First-principles data

Compound & Space group & Functional & Spectral reflectance R(λ) at 450 nm [%] & Spectral reflectance R(λ) at 550 nm [%] & Spectral reflectance R(λ) at 633 nm [%] & Spectral reflectance R(λ) at 650 nm [%] \\
\hline
Au$_{3}$Ba$_{2}$InSn$_{4}$ & P$\bar{4}$m2 & DFT-r2SCAN & 52 & 55 & 55 & 55 \\
NiPdSe$_{3}$ & P2$_{1}$/m & DFT-r2SCAN & 44 & 50 & 51 & 50 \\